Mg4MnSe2Te3 [#44] by MACE-MPA-0 (machine-learned potential) (remark: not the ground state; without LO-TO splitting) -> ω_max(Γ) 278 cm^-1